DFT results

Crystal  Space group  Functional  Remark  Average volume per atom [Å^3/atom]
NbZrB$_4$  Pmmm  DFT (PBEsol)  -  9.6
V$_2$WMoO$_8$  P1  PET-OMat-S (machine-learned potential)  doubtful  11.5